Computed values

HF attack on a HfF3-OHf(OH)3 cluster representing HfO2 with Hf–O bond rupture in aqueous medium (3 further explicit waters, etchant at 1 mol/L, a path on which the metal first binds the new group) was studied in LC-ωPBE-D3(BJ)/SMD//B3LYP-D4 (remark: this method missed its lab check; the change with temperature is unreliable; the metal has fewer neighbors than in many solids, so may react far more easily than its film; the metal may hold too few waters; ωB97M-V's barriers on metals are below measured ones; forms with a further bridge, which can be much lower, were left out), where its log10 of the Eyring rate per bond in s⁻¹ (80 °C, 1 mol/L of etchant) equals 3.1.
Within r²SCAN+rVV10, the band of the antisymmetric stretch of H bonded to Mo and Si (mixed with the symmetric stretch of H bonded to Mo and Si; 4 modes per cell) at the reacting site after the step Si2H6 → SiH3* + SiH3* on bare Mo(110) (1.1 nm² cell) (remark: not checked against measurements; the product may have lower forms) is found to have an infrared intensity (per cell, field normal to the surface) of 3.6 km/mol.
Mg on B's site next to Si on B's site in h-BN (P63/mmc) (at the measured lattice, charge +1, spin 1/2, about C1 symmetry) was studied in PBEsol on HSE06 geometries, where its net spin on all the B atoms equals 0.04 electrons, its net spin on all the Mg atoms equals 0.01 electrons, its net spin on all the N atoms equals 0.94 electrons and its net spin on all the Si atoms equals 0.01 electrons.
Within rev-vdW-DF2, the reaction Rh(acac)(cod)* → Rh(cod)* + acac* on Rh(211) precovered with 5.6 Al per nm² (1.78 nm² cell, acac: acetylacetonate, cod: 1,5-cyclooctadiene) (remark: this method missed its lab check on clean surfaces' barriers; no saddle was found on the path) is found to have an energy of the proposed path's top relative to the gas-phase reactant of -3.21 eV.